Simulation summary

| formula | symmetry | functional | remark | result | measured |
|---|---|---|---|---|---|
| HgIn4Sb4Se | Cm | GGA-PBEsol | doubtful: the k-mesh, or the interpolation on it, may be too coarse | lattice parameter a 7.886 angstrom; lattice parameter b 4.619 angstrom | - |
| vacancy-ordered double perovskite Cs₂ZrCl₆ | - | r²SCAN | - | lattice parameter a 10.48 angstrom | a = 10.41 Å (J1_1 (K2PtCl6 type)) |